Formula, Space group, System, Theory, Remark, Result
cubic metallic rhodium (Rh), Fm-3m, "(111) cleavage through a layer of interstitial B, 4.0 B per nm² or 1 per 4 primitive cells of the plane, neutral cell, cut between atomic planes 2.19 Å apart", r²SCAN, r2SCAN probably overstates the clean faces' magnetism, energy per unit area to pull the two half-crystals rigidly apart by 2.2 Å 4.303 J m-2; energy per unit area to pull the two halves far apart without relaxation 4.623 J m-2
rhombohedral aluminium oxide (Al2O3), R-3c, "cleavage along a (01-12) plane doped with Sc at Al sites, corundum-type structure, 2.05 Sc per nm² or 1 per 2 primitive cells of the plane, neutral cell, cut between atomic planes 1.35 Å apart, with O outermost on both sides", r²SCAN, -, energy per unit area to pull the two half-crystals rigidly apart by 0.25 Å 0.566 J m-2; energy per unit area to pull the two half-crystals rigidly apart by 0.4 Å 1.152 J m-2; energy per unit area to pull the two half-crystals rigidly apart by 0.45 Å 1.354 J m-2; energy per unit area to pull the two half-crystals rigidly apart by 0.65 Å 2.121 J m-2; energy per unit area to pull the two half-crystals rigidly apart by 0.9 Å 2.910 J m-2; energy per unit area to pull the two half-crystals rigidly apart by 1.4 Å 3.890 J m-2
orthorhombic disilicon dinitride oxide (Si2N2O), Cmc21, "mode I cleavage on (110), sinoite structure, axes c < b < a, cut between atomic planes 1.47 Å apart, with N outermost on both sides", r²SCAN, -, energy per unit area to pull the two half-crystals rigidly apart by 1.4 Å 4.625 J m-2; energy per unit area to pull the two half-crystals rigidly apart by 1.9 Å 5.273 J m-2; energy per unit area to pull the two half-crystals rigidly apart by 2.6 Å 5.597 J m-2; energy per unit area to pull the two half-crystals rigidly apart by 3.6 Å 5.707 J m-2; energy per unit area to pull the two halves far apart without relaxation 5.736 J m-2
hexagonal yttrium (Y), P63/mmc, "mode I cleavage on (10-11), cut between atomic planes 2.32 Å apart", r²SCAN, "a lower, probably false magnetic state was set aside", energy per unit area to pull the two half-crystals rigidly apart by 0.15 Å 0.025 J m-2; energy per unit area to pull the two half-crystals rigidly apart by 0.3 Å 0.091 J m-2; energy per unit area to pull the two half-crystals rigidly apart by 0.45 Å 0.185 J m-2; energy per unit area to pull the two half-crystals rigidly apart by 0.6 Å 0.299 J m-2; energy per unit area to pull the two half-crystals rigidly apart by 0.8 Å 0.467 J m-2; energy per unit area to pull the two half-crystals rigidly apart by 0.96 Å 0.607 J m-2
cubic copper (Cu), Fm-3m, "cleavage along a (100) plane doped with Ga at Cu sites, 3.92 Ga per nm² or 1 per 4 primitive cells of the plane, neutral cell, cut between atomic planes 1.79 Å apart", r²SCAN, -, energy per unit area to pull the two half-crystals rigidly apart by 0.25 Å 0.252 J m-2; energy per unit area to pull the two half-crystals rigidly apart by 0.45 Å 0.643 J m-2; energy per unit area to pull the two half-crystals rigidly apart by 0.55 Å 0.860 J m-2; energy per unit area to pull the two half-crystals rigidly apart by 0.65 Å 1.078 J m-2; energy per unit area to pull the two half-crystals rigidly apart by 0.9 Å 1.589 J m-2; energy per unit area to pull the two half-crystals rigidly apart by 1.4 Å 2.344 J m-2
AlN, P63mc, "cleavage through a sheet of S on N sites in the (10-10) plane, wurtzite structure, 1.62 S per nm² or 1 per 4 primitive cells of the plane, neutral cell, cut between atomic planes 1.79 Å apart, with Al and N outermost on both sides", r²SCAN, -, energy per unit area to pull the two halves far apart without relaxation 5.058 J m-2
hexagonal gallium(III) nitride (GaN), P63mc, "(10-10) cleavage through a layer of interstitial H, wurtzite structure, 6.04 H per nm² or 1 per primitive cell of the plane, neutral cell, cut between atomic planes 1.84 Å apart, with Ga and N outermost on both sides", r²SCAN, -, energy per unit area to pull the two halves far apart without relaxation 1.672 J m-2
GaAs, F-43m, "cleavage through a sheet of interstitial H in the (110) plane, 4.4 H per nm² or 1 per primitive cell of the plane, neutral cell, cut between atomic planes 2.00 Å apart, with Ga and As outermost on both sides", r²SCAN, the guests' form in the crystal is probably only metastable, energy per unit area to pull the two halves far apart without relaxation 1.059 J m-2
hexagonal zirconium boride (ZrB2), P6/mmm, "mode I cleavage on (10-11), AlB2-type structure, cut between atomic planes 1.45 Å apart, with B outermost on both sides", r²SCAN, -, energy per unit area to pull the two half-crystals rigidly apart by 1.05 Å 4.063 J m-2; energy per unit area to pull the two half-crystals rigidly apart by 1.4 Å 5.097 J m-2; energy per unit area to pull the two half-crystals rigidly apart by 1.9 Å 5.855 J m-2; energy per unit area to pull the two half-crystals rigidly apart by 2.6 Å 6.175 J m-2; energy per unit area to pull the two half-crystals rigidly apart by 3.6 Å 6.303 J m-2; energy per unit area to pull the two halves far apart without relaxation 6.341 J m-2
cubic molybdenum (Mo), Im-3m, "cleavage along a (100) plane doped with P at Mo sites, 2.52 P per nm² or 1 per 4 primitive cells of the plane, neutral cell, cut between atomic planes 1.58 Å apart", r²SCAN, r2SCAN probably overstates the clean faces' magnetism, energy per unit area to pull the two half-crystals rigidly apart by 2.2 Å 5.662 J m-2; energy per unit area to pull the two halves far apart without relaxation 6.638 J m-2
hexagonal molybdenum(IV) telluride (MoTe2), P63/mmc, "mode I cleavage on (0001), 2H polytype, cut between atomic planes 3.52 Å apart, with Te outermost on both sides", r2SCAN+rVV10, -, energy per unit area to pull the two half-crystals rigidly apart by 1.05 Å 0.132 J m-2; energy per unit area to pull the two half-crystals rigidly apart by 1.4 Å 0.180 J m-2; energy per unit area to pull the two half-crystals rigidly apart by 1.9 Å 0.233 J m-2; energy per unit area to pull the two half-crystals rigidly apart by 2.6 Å 0.282 J m-2; energy per unit area to pull the two half-crystals rigidly apart by 3.6 Å 0.321 J m-2; energy per unit area to pull the two halves far apart without relaxation 0.375 J m-2
hexagonal ruthenium metal (Ru), P63/mmc, "cleavage along a (0001) plane doped with Y at Ru sites, 3.95 Y per nm² or 1 per 4 primitive cells of the plane, neutral cell, cut between atomic planes 2.13 Å apart", r²SCAN, -, energy per unit area to pull the two half-crystals rigidly apart by 2.2 Å 4.549 J m-2; energy per unit area to pull the two halves far apart without relaxation 5.045 J m-2